{"formula": "Rh3Co4Ru5", "sg": "C2, #5", "xc": "PBE", "remark": "doubtful: it includes the strain energy of another functional's geometry", "energy of mixing ΔE_mix (reference states: RhCo3 and RhRu3, both in space group P-6m2) [meV atom⁻¹]": 65.16}